Calculated properties

r²SCAN run on glassy InGaZnO4, In atom (bonded to 6 O; 3.93 Å from the defect) at interstitial H (charge -1; as H on metal; nearest metals Ga at 1.8 Å, In at 2.0 Å, Ga at 2.9 Å, In at 2.9 Å and In at 3.0 Å) (remark: not checked against measurements; a learned potential made the glass; usually not the lowest form at this charge; without the cell's charged background, about 0.2 eV higher per unit of positive charge; with the core hole its sign may differ) finished: initial-state contribution to the In 1s binding energy shift from the average over In atoms in the defect-free film = -0.35 eV, In 1s binding energy shift in the initial-state approximation, relative to the same atom without the defect = -0.19 eV